Computed values

HISS predicts that an O vacancy with added 2 H near the interface of amorphous HfO2 on monolayer WS2 (1.1 Å into the amorphous HfO2 from interface 1) (remark: one site in one model; the passivant doesn't stay bonded at the defect; the defect moves or rebonds away from this site; the same calculation in HSE06 missed its lab check) has a +4/+2 transition energy above the valence-band top of single-layer WS<sub>2</sub> of 1.71 eV.
r2SCAN+rVV10 predicts that w-AlN with 16.7% Y on the cation sublattice, ordered as complete columns parallel to c (variable-cell relaxation to zero stress, Al<sub>40</sub>Y<sub>8</sub>N<sub>48</sub> supercell) has a mean interatomic distance from Y to its bonded neighbors of 2.244 angstrom.
PBE0-D3(BJ)/SMD//B3LYP-D4 predicts that the aqueous cleavage of the Ge-Si bond of Ge(SiH3)3-SiH3 (a cluster model of SiGe) by water (helped by H3PO4) (3 further explicit waters, etchant at 1 mol/L, direct path with no adduct) (remark: this method missed its lab check; the change with temperature is unreliable; ωB97M-V's barriers for Ge and SiGe are far above those from measured etch rates) has a lg(k/s⁻¹) per bond from Eyring theory at 80 °C and c(etchant) = 1 mol/L of -18.1 and a lg(k/s⁻¹) per bond from Eyring theory at 160 °C and c(etchant) = 1 mol/L of -13.9.
r2SCAN+rVV10//rev-vdW-DF2 predicts that atomic Cl adsorbed on Co/Si-terminated CoSi(100) precovered with 0.6 iPr-dad per nm² (1.56 nm² cell, iPr-dad: 1,4-diisopropyl-1,4-diazabutadiene) (remark: the same calculation in rev-vdW-DF2 missed its lab check on clean surfaces; the energy of spin polarization is rev-vdW-DF2's; the slab's lower magnetic state isn't used) has an E<sub>ads</sub> (negative if bound) of -3.69 eV.
r2SCAN+rVV10 gives the reaction La-O + HBr → La-Br + H-O of one molecule with one La-O bond in amorphous LaAlO3 (at one 2.32 Å bond picked for a low product, with the attacked La bonded to 6 O, and the leaving O to 4 La at angles of 108°, 112° and 126° to the bond) (remark: a learned potential made the glass; other bonds change too; the molecule falls apart with no barrier; the attacked bond doesn't fully break) a ZPE-corrected minus uncorrected reaction energy (both measured from the free gas and the empty glass) of 0.16 eV.
r2SCAN ΔSCF on r2SCAN+rVV10 geometries gives an O atom (bonded to C and Si; accepting an H bond from O) of intact adsorbed (3-aminopropyl)triethoxysilane on hydroxylated monoclinic HfO2(-111), with 2.3 terminal OH and 2.3 bridging OH per nm² (coverage 0.76 per nm²) (remark: not checked against measurements; partly dissociated, with a bond stretched by over 18%; a bond of the surface opens) a core-level O 1s binding-energy shift (relative to O bonded to C and Si in gaseous APTES) of -0.42 eV.
r2SCAN+rVV10 predicts that the reaction SnCl4(g) + H* → SnCl3* + HCl(g) (exchange with a surface group; the two bonds swap partners) at a surface Ge atom on hydrogen-terminated Ge(001)-2×1 surface (cell cross-section 2.56 nm² parallel to the surface) has a Sn-Ge bond length of the newly formed bond in the product of 2.62 angstrom.
RPBE predicts that an adsorbed Ta monomer on compressively strained Cu(111) (1.5%, biaxial) (remark: not checked against measurements) has an E<sub>d</sub> (hopping, easiest direction) of 0.037 eV.
r2SCAN-D4//ωB97X-D3(BJ) predicts that the gas-phase oxidative addition of SiHCl<sub>3</sub> to RhCl(CO) to form RhH(SiCl<sub>3</sub>)Cl(CO) (remark: the same calculation in ωB97M-V missed its lab check on activation energies) has a TS enthalpy at 298 K vs. separated reactants (triplet path, step 2 of 2) of 0.0 kJ/mol.
r²SCAN gives an extra Ar atom in amorphous WN (in one cell, at the highest saddle of the easiest endless path, with nearby atoms W 2.22, N 2.35, N 2.41, W 2.47, N 2.54 Å away, without zero-point energy) (remark: not checked against measurements; for H in metallic glasses such barriers are mostly above the measured ones; a learned potential made the glass) a permeation activation energy E<sub>perm</sub> per argon atom, from the gas phase of 9.52 eV.
rev-vdW-DF2 gives the band of the bend of OH bonded to Si (one mode per cell) at the reacting site after the step O-HfCl3* + H2O → O-HfCl2(OH)* + HCl (earlier: HfCl4 binds at O-H and loses Cl as HCl) on (101) surface of α-cristobalite SiO<sub>2</sub> with 4.9 Q³ silanols/nm² (cell covering 1.6 square nanometres) (remark: not checked against measurements; the product may have lower forms) an infrared band strength per cell for out-of-plane polarisation of 69 km/mol.
r2SCAN+rVV10 predicts that Ga-substituted m-phase Hf<sub>0.5</sub>Zr<sub>0.5</sub>O<sub>2</sub> (P21/c) with a Ga cation fraction of 12.5% and a compensating O-vacancy fraction of 3.12% (film constrained in plane to the (001) net of the polar phase, biaxially strained by -2%, own lowest-energy orientation, alloy modeled by one Hf<sub>14</sub>Zr<sub>14</sub>Ga<sub>4</sub>O<sub>62</sub> SQS) (remark: not checked against measurements) has a total energy relative to the ferroelectric orthorhombic (Pca2_1) film of -37.1 meV per formula unit.
optB88-vdW//rev-vdW-DF2 gives the reaction SiH2I2* → SiHI2* + H* on Si-terminated MnP-type RhSi(011) (axes b < a < c) precovered with 12.6 Si per nm² (1.58 nm² cell) (remark: the same calculation in rev-vdW-DF2 missed its lab check on clean surfaces' barriers; the search may have missed a lower arrangement of the layer; it binds differently on the clean surface; the clean surface's value is doubtful) a coverage-induced shift of the transition-state energy from its clean-surface value, both relative to the gas phase of 0.35 eV.
RPBE//rev-vdW-DF2 gives Mo(PF<sub>3</sub>)<sub>6</sub> on CO-precovered Mo(110) (8.0 CO/nm²) (1.75 nm² of surface per periodic cell) (remark: the same calculation in rev-vdW-DF2 missed its lab check on clean surfaces) an E<sub>ads</sub> (negative if bound) of 0.39 eV and a weakening of adsorption relative to the clean surface (positive if weaker) of 0.02 eV.
HISS gives the complex formed by an O vacancy and a substitutional Ga impurity at the Hf site in ordered Hf<sub>0.5</sub>Zr<sub>0.5</sub>O<sub>2</sub> (Pc) (O site, CN = 2 Hf + 1 Zr, ⟨d⟩ = 2.11 Å, M = 0 μB (q = -1) and 1 μB (q = -2)) (remark: this method missed its lab check) an ε(-2/-1) − E<sub>v</sub> of 5.84 eV and an E<sub>c</sub> − ε(-2/-1) of 0.66 eV.
rev-vdW-DF2//r2SCAN+rVV10 gives the reaction Y* + 3 F* + 3 SiI4(g) → Y vacancy + YI3(g) + 3 SiFI3(g) at a top Y atom (originally bonded to 8 F) on YF<sub>3</sub>(010) (simulation cell with a 1.66 nm² cross-section parallel to the surface) (remark: r2SCAN+rVV10 missed its lab check on which materials etch) an energy change of the overall reaction per etched atom of 4.64 eV.
r2SCAN-D4//ωB97X-D3(BJ) predicts that the gas-phase ligand-exchange reaction Ti(CH<sub>3</sub>)Cl<sub>3</sub> + Zn(C<sub>2</sub>H<sub>5</sub>)<sub>2</sub> → Ti(C<sub>2</sub>H<sub>5</sub>)(CH<sub>3</sub>)Cl<sub>2</sub> + Zn(C<sub>2</sub>H<sub>5</sub>)Cl (remark: not checked against measurements) has a ΔH<sub>r</sub>(T = 298 K) of 9.9 kJ/mol.
TASK predicts that an O vacancy near the interface of HfO<sub>2</sub>/SiO<sub>2</sub> on the Si(110) substrate (in amorphous SiO<sub>2</sub>, 1.2 Å from interface 1 with the upper Si(110) face, site coordinated by 2 Si) (remark: one site in one model; shallow levels aren't counted; the defect moves or rebonds away from this site) has an equilibrium charge state for any Fermi level position in the Si gap of 0.00 e.
LAK on r2SCAN geometries predicts that an O atom (neighbours Ga at 1.89 Å (which has 3 O), Ga at 1.91 Å (4 O), Ga at 1.92 Å (4 O); 3.58 Å from the defect) at an O vacancy holding one H (charge 0; as H on metal; the missing O was bonded to 4 Ga; nearest metals Ga at 1.7 Å, Ga at 2.2 Å, Ga at 2.2 Å, Ga at 2.3 Å and Ga at 3.4 Å) in Ga<sub>2</sub>O<sub>3</sub> in the amorphous state (remark: a learned potential made the glass; this form is never the stable one in HSE06) has a s-channel spin population in the atom's projector augmented-wave sphere of 0.010 electrons and an atomic p spin population (PAW sphere) of 0.059 electrons.
HSE06 predicts that an N dangling bond (backed by three Ga) near the interface of Si3N4 on GaN(1-100) (1.1 Å into the GaN from interface 2) (remark: one site in one model; shallow levels aren't counted) has an energetically favoured charge state with E<sub>F</sub> at the top of the GaN valence band of 0.00 e and a stable charge state for the Fermi level at the GaN conduction band minimum of -1 e.
PBEsol gives the band of the antisymmetric N-H stretch of hydrogen-bonded NH2 bonded to Si (one mode per cell) at the reacting site after the step N-H* + Hf(NMe2)4 → N-Hf(NMe2)3* + HNMe2 on amorphous Si3N4 with 4.3 NH2 and 4.3 NH per nm² (1.2 nm² cell) (remark: not checked against measurements; one small patch, and a learned potential made the glass; the product may have lower forms) an infrared band strength per cell for out-of-plane polarisation of 1.6 km/mol.
r2SCAN with a full core hole gives an O atom (neighbours Ga at 1.86 Å (which has 5 O), Ga at 1.90 Å (5 O), In at 2.27 Å (6 O)) in amorphous In-Ga-Zn oxide (In:Ga:Zn = 3:2:1) (defect-free, quenched sample 8, 1 eV broadening, energy scale calibrated to ZnO's measured peak) (remark: not checked against measurements; a learned potential made the glass) an O K-edge absorption intensity at the top of peak 1 of 3 (as a cross section) of 0.92 Mb, a peak absorption cross section at the oxygen K edge (2nd peak out of 3) of 0.78 Mb and an oxygen K-edge X-ray absorption cross section at peak 3 of 3 of 0.93 Mb.
RPBE predicts that an O vacancy near the interface of SiO2 on Si(001) (0.0 Å into the Si from interface 1, total charge 0, reaction: Si-Si + NH3 → Si-NH2 + H-Si) (remark: one path at one site in one model; the bonds that change differ from those named; may include a change elsewhere in the stack; not checked against measurements) has a ΔE<sub>rxn</sub> of 0.77 eV.
r2SCAN with HSE06 band edges predicts that Ag on Si's site in Si2CN4 (Aea2) (remark: such peaks were too low in GaN) has a luminescence peak if a centre of charge -1 captures an electron radiatively of 2.84 eV.